DFT results

Si(111):H (1 H per top Si), etch step (*Si)3Si(OH) + H2O(g) + H2O(g) → (*Si)2Si(OH)2 + *SiH + H2O(g) (H2O breaking the Si-Si back bond, with a second H2O as the proton's relay), simulation box with 1.15 nm² in-plane area by RPBE//r²SCAN+rVV10 (remark: r2SCAN+rVV10 missed its lab check on barriers) => E_a (from the adsorbed state) 2.95 eV, transition-state energy relative to the separated reactants 2.59 eV, reverse barrier height measured from the adsorbed product state 2.10 eV